Calculated properties

crystal & symmetry & case & functional & remark & result & measured \\
\hline
trigonal BaHfO$_{8}$V$_{2}$ & P-3m1 & - & r2SCAN & doubtful & hole conductivity effective mass (directional harmonic mean) 2.141 mₑ & - \\
tetragonal Ni$_{2}$NpSi$_{2}$ & I4/mmm & +2.25% biaxial strain in (110), no Poisson relaxation & PBEsol & - & DOS within ~0.4 eV of E$_{F}$ 1.734 states/eV per atom & - \\
tetragonal MoNb$_{7}$ & I4/mmm & - & HSE06 & - & DOS within ~0.2 eV of E$_{F}$ 1.015 states/eV per atom; elastic stiffness coefficient c$_{13}$ 146.8 GPa; elastic stiffness coefficient c$_{33}$ 288.2 GPa & - \\
monoclinic Mg$_{2}$PbTe$_{4}$Zn & Pm & - & r2SCAN & - & median ħω of optical transitions 4.363 eV & - \\
Sc6MnTeSe & P-62m & - & HSE06 & doubtful: it includes the strain energy of another functional's geometry & formation energy from the elements -0.7 eV per atom & - \\
rhombohedral As$_{3}$BIn$_{4}$Sb$_{2}$ & R3m & - & r2SCAN & - & formation energy from the elements 0.0 eV per atom & - \\
trigonal PtS$_{3}$Se$_{3}$Sn$_{2}$ & P3m1 & - & r2SCAN+D3(BJ) & - & hole conductivity effective mass (directional harmonic mean) 1.188 mₑ & - \\
bcc plutonium & - & - & vdW-DF-cx & not the ground state & magnetization M 5.7 μ_B/atom & - \\
trigonal zinc gallium sulfide & P-3m1 & at 2 GPa & HSE06+D3 & - & cell parameter a 3.658 Å; unit cell dimension c 23.57 Å; mass density 4.051 g/cm3; mean nearest-neighbor separation 2.269 Å; shortest Ga nearest-neighbour distance 2.179 Å; longest Ga–X distance (X = first-shell neighbor) 2.596 Å & ZnGa2S4 (defect chalcopyrite (uncertain)) at ambient pressure: density = 3.8 g/cm³ \\
wolfram & - & - & r2SCAN & - & mass density 19.19 g/cm3; mean nearest-neighbor separation 2.744 Å; cell parameter a 3.169 Å; mean W-site bond distance (CN = 8) 2.744 Å & density = 19.3 g/cm³ (bulk), a = 3.16 Å (bcc, pyrolytic deposit) \\
tetragonal NiO$_{2}$Rb$_{3}$ & P4$_{2}$/mnm & uniaxial strain ε = +2.25% along [110] & r2SCAN & - & calculated bandgap energy 0.0 eV & - \\
ordered CuBr$_{0.5}$I$_{0.5}$ & - & 2D sheet & PBEsol & doubtful & electron affinity 3.4 eV & - \\
PtTe2 & P63mc & - & r2SCAN+D3(BJ) & - & mass density 9.517 g/cm3; mean nearest-neighbor separation 2.689 Å; cell parameter a 3.994 Å; unit cell dimension c 11.38 Å; shortest distance between platinum and a neighbouring atom 2.688 Å & PtTe2 (CdI2 type, P-3m1): density = 9.8 g/cm³ (single crystal, slightly Pt-deficient, trace S, hydrostatic weighing) \\
Ni3Si & Pm-3m & -1% biaxial strain in the (110) plane & MACE-MPA-0 (machine-learned potential) & - & strain energy per atom 2.730 meV atom⁻¹; average in-plane stress (tensile positive) -4.112 GPa & - \\
cadmium silicon diphosphide chalcopyrite & - & -2.4% axial strain along [110] at fixed cross-section & GLLB-SC & - & hole conductivity effective mass (directional harmonic mean) 0.339 mₑ & unstrained CdSiP2 (chalcopyrite, I-42d): hole mass = 0.7 m_e \\
monoclinic ordered Ga$_{0.25}$In$_{0.25}$Al$_{0.5}$N & C2/m & uniaxial strain ε = -1.5% along [001] & HSE06 & - & atomic volume 10 Å^3/atom & - \\